* MgZrBi2 [R-3m], -1% uniaxial strain along [0001]: DFT-PBEsol lattice constant a 4.148 Å, lattice constant c 21.55 Å, density 8.277 g/cm³, mean distance to the nearest neighbour 2.990 Å, shortest distance from Mg to its first shell of neighbours 2.999 Å, longest distance from Mg to its first shell of neighbours 2.999 Å
* MoVN2 [P4/mmm], pressurized to 20 GPa: DFT-PBEsol lattice constant a 2.919 Å, lattice constant c 4.125 Å, density 8.262 g/cm³, mean distance to the nearest neighbour 2.063 Å, shortest distance from V to its first shell of neighbours 2.063 Å, longest distance from V to its first shell of neighbours 2.064 Å
* Hf3W3Ga2 [R32], +0.5% biaxial strain in the (0001) plane: DFT-PBE lattice constant a 7.462 Å, lattice constant c 8.924 Å, density 14.20 g/cm³, mean distance to the nearest neighbour 2.682 Å, shortest distance from Ga to its first shell of neighbours 2.863 Å, longest distance from Ga to its first shell of neighbours 3.024 Å
* SnSi5C6 [C2], (100) in-plane biaxial strain of +2.4%: DFT-r2SCAN lattice constant a 9.939 Å, lattice constant b 4.575 Å, lattice constant c 6.470 Å, density 3.950 g/cm³, mean distance to the nearest neighbour 1.920 Å, shortest distance from C to its first shell of neighbours 1.892 Å